DFT results

HSE06+D3 run on elemental sulfur (S) (space group Cmme, orthorhombic) finished: calculated band-gap energy = 1.8 eV; vs measured: S (native sulfur, Fddd): band gap 2.6 eV (approximate)
r²SCAN run on CuSrH3 (space group Cmc2_1, orthorhombic), at 2.5 gigapascals finished: calculated band-gap energy = 1.4 eV
B3LYP run on Ca4CsP2As (space group P4/mmm, tetragonal) finished: calculated band-gap energy = 1.8 eV
LAK run on CsCO3 (space group R-3c, rhombohedral) finished: calculated band-gap energy = 0.0 eV
WC run on Zn3V2 (space group P-1, triclinic) finished: calculated band-gap energy = 0.0 eV
PBEsol run on PdSrH4 (space group Immm, orthorhombic), under +3% shear between [001] and [100] finished: calculated band-gap energy = 1.2 eV
r²SCANh run on TlAsF4 (space group C2, monoclinic) finished: calculated band-gap energy = 5.6 eV
LDA (VWN) run on InAuZr (space group F-43m, cubic), (111)-plane biaxial strain: -2.25%, cell clamped out of plane finished: calculated band-gap energy = 0.4 eV